First-principles data

Calculations on Co2PtSe4 (space group Fd-3m, no. 227) with r2SCAN yield an optical absorption per unit volume of a small spherical particle in water between 400 and 700 nm of 17 μm²/μm³ and an optical absorption per unit volume of a small spherical particle in water between 700 and 1350 nm of 6.3 μm²/μm³.
With r2SCAN, we obtain for Sr2Pd3GaGe4 (space group P-4m2, no. 115) an optical absorption per unit volume of a small spherical particle in water between 400 and 700 nm of 26 μm²/μm³ and an optical absorption per unit volume of a small spherical particle in water between 700 and 1350 nm of 6.0 μm²/μm³.
Calculations on BaRh2P4 (space group I4/mmm, no. 139) with r2SCAN yield an optical absorption per unit volume of a small spherical particle in water between 400 and 700 nm of 20 μm²/μm³ and an optical absorption per unit volume of a small spherical particle in water between 700 and 1350 nm of 8.3 μm²/μm³.
With r2SCAN, we obtain for La2Rh5Zn2Bi (space group P4/mbm) an optical absorption per unit volume of a small spherical particle in water between 400 and 700 nm of 13 μm²/μm³ and an optical absorption per unit volume of a small spherical particle in water between 700 and 1350 nm of 5.5 μm²/μm³.
With r2SCAN, we obtain for Fe2Sc3B2N3 (space group I4/mmm, no. 139) an optical absorption per unit volume of a small spherical particle in water between 400 and 700 nm of 13 μm²/μm³ and an optical absorption per unit volume of a small spherical particle in water between 700 and 1350 nm of 8.2 μm²/μm³.
With r2SCAN, we obtain for Sr4Ag3Al (space group Pmm2, no. 25) an optical absorption per unit volume of a small spherical particle in water between 400 and 700 nm of 44 μm²/μm³ and an optical absorption per unit volume of a small spherical particle in water between 700 and 1350 nm of 6.8 μm²/μm³.
Calculations on Ag9Zn2In (space group P4/mmm, no. 123) with r2SCAN yield an optical absorption per unit volume of a small spherical particle in water between 400 and 700 nm of 26 μm²/μm³ and an optical absorption per unit volume of a small spherical particle in water between 700 and 1350 nm of 1.3 μm²/μm³.
Calculations on Sc4IrZn3 (space group P4/mmm, no. 123) with r2SCAN yield an optical absorption per unit volume of a small spherical particle in water between 400 and 700 nm of 19 μm²/μm³ and an optical absorption per unit volume of a small spherical particle in water between 700 and 1350 nm of 7.5 μm²/μm³.
Calculations on YScAgAl (space group F-43m, no. 216) with r2SCAN yield an optical absorption per unit volume of a small spherical particle in water between 400 and 700 nm of 19 μm²/μm³ and an optical absorption per unit volume of a small spherical particle in water between 700 and 1350 nm of 6.7 μm²/μm³.
With r2SCAN, we obtain for Ni9S8 (space group Fm-3m, no. 225) an optical absorption per unit volume of a small spherical particle in water between 400 and 700 nm of 30 μm²/μm³ and an optical absorption per unit volume of a small spherical particle in water between 700 and 1350 nm of 8.6 μm²/μm³.
With r2SCAN, we obtain for Sr3Zn3Al8 (space group Immm, no. 71) an optical absorption per unit volume of a small spherical particle in water between 400 and 700 nm of 12 μm²/μm³ and an optical absorption per unit volume of a small spherical particle in water between 700 and 1350 nm of 4.5 μm²/μm³.
Calculations on Hf2PdCu3Al2 (space group P3m1) with r2SCAN yield an optical absorption per unit volume of a small spherical particle in water between 400 and 700 nm of 13 μm²/μm³ and an optical absorption per unit volume of a small spherical particle in water between 700 and 1350 nm of 6.3 μm²/μm³.
With r2SCAN, we obtain for NbVP (space group P-62m, no. 189) an optical absorption per unit volume of a small spherical particle in water between 400 and 700 nm of 10 μm²/μm³ and an optical absorption per unit volume of a small spherical particle in water between 700 and 1350 nm of 3.0 μm²/μm³.
Calculations on HfRhPtZn (space group F-43m, no. 216) with r2SCAN yield an optical absorption per unit volume of a small spherical particle in water between 400 and 700 nm of 17 μm²/μm³ and an optical absorption per unit volume of a small spherical particle in water between 700 and 1350 nm of 6.8 μm²/μm³.
With r2SCAN, we obtain for MgGa12Al6 (space group R-3m) an optical absorption per unit volume of a small spherical particle in water between 400 and 700 nm of 5.2 μm²/μm³ and an optical absorption per unit volume of a small spherical particle in water between 700 and 1350 nm of 1.2 μm²/μm³.
With r2SCAN, we obtain for ZrPd5Si (space group P4/mmm, no. 123) an optical absorption per unit volume of a small spherical particle in water between 400 and 700 nm of 10 μm²/μm³ and an optical absorption per unit volume of a small spherical particle in water between 700 and 1350 nm of 2.7 μm²/μm³.
Calculations on Zr3PdO (space group Cmcm, no. 63) with r2SCAN yield an optical absorption per unit volume of a small spherical particle in water between 400 and 700 nm of 16 μm²/μm³ and an optical absorption per unit volume of a small spherical particle in water between 700 and 1350 nm of 4.3 μm²/μm³.
Calculations on MgNi2Ga5 (space group Immm, no. 71) with r2SCAN yield an optical absorption per unit volume of a small spherical particle in water between 400 and 700 nm of 13 μm²/μm³ and an optical absorption per unit volume of a small spherical particle in water between 700 and 1350 nm of 4.1 μm²/μm³.
With r2SCAN, we obtain for Sc4Pd3 (space group R-3m, no. 166) an optical absorption per unit volume of a small spherical particle in water between 400 and 700 nm of 25 μm²/μm³ and an optical absorption per unit volume of a small spherical particle in water between 700 and 1350 nm of 7.4 μm²/μm³.
With r2SCAN, we obtain for Eu3Rh8B6 (space group Fmmm) an optical absorption per unit volume of a small spherical particle in water between 400 and 700 nm of 16 μm²/μm³ and an optical absorption per unit volume of a small spherical particle in water between 700 and 1350 nm of 5.4 μm²/μm³.
With r2SCAN, we obtain for La3Ni7Au2 (space group R-3m) an optical absorption per unit volume of a small spherical particle in water between 400 and 700 nm of 14 μm²/μm³ and an optical absorption per unit volume of a small spherical particle in water between 700 and 1350 nm of 4.1 μm²/μm³.
Calculations on Pd5Ga (space group C2/m, no. 12) with r2SCAN yield an optical absorption per unit volume of a small spherical particle in water between 400 and 700 nm of 18 μm²/μm³ and an optical absorption per unit volume of a small spherical particle in water between 700 and 1350 nm of 4.2 μm²/μm³.
Calculations on Ti4Bi2P (space group I4/mcm, no. 140) with r2SCAN yield an optical absorption per unit volume of a small spherical particle in water between 400 and 700 nm of 15 μm²/μm³ and an optical absorption per unit volume of a small spherical particle in water between 700 and 1350 nm of 4.3 μm²/μm³.
With r2SCAN, we obtain for ZrS (space group P6_3/mmc, no. 194) an optical absorption per unit volume of a small spherical particle in water between 400 and 700 nm of 19 μm²/μm³ and an optical absorption per unit volume of a small spherical particle in water between 700 and 1350 nm of 5.7 μm²/μm³.